Calculated properties

GeSi2 (P3m1, #156), uniaxial strain ε = +2.4% along [0001] by GLLB-SC -> calculated bandgap 0.83 eV
Hf3BN2 (Immm), -2.25% biaxial strain in the (001) plane by PBEsol -> calculated bandgap 0.00 eV
AlTaO4 (F-43m, #216) by PBEsol -> calculated bandgap 5.05 eV
CaZr2Ir2 (I4/mmm, #139) by HSE06 -> calculated bandgap 0.00 eV
AgAlCl4 (I-4, #82) by PBE0 -> calculated bandgap 6.06 eV
NaIO3 (R3m) by evGW0@r2SCAN -> calculated bandgap 4.57 eV
LaCu2B2C (I4/mmm, #139), using the LaIr2B2C cell parameters by HSE06 -> calculated bandgap 0.00 eV
GeTe2 (Pbcn), +4.5% shear strain between [100] and [001] by LAK -> calculated bandgap 0.00 eV; vs experiment: GeTe2 (phase not stated): optical gap = 0.81 eV (film, annealed at 160 °C, partly crystallised, Tauc plot)
Mg4GeS2O3 (Cm, #8) by HSE06 -> calculated bandgap 2.98 eV
RuPtO4 (Cmmm, #65), at a pressure of 4 GPa by HSE12s+SOC (remark: doubtful) -> calculated bandgap 1.16 eV
Zr2N2Se (P6_3/mmc, #194) by v2-sregTM -> calculated bandgap 0.51 eV
Sc3In2N5 (R-3m, #166) by r2SCAN+rVV10 -> calculated bandgap 1.55 eV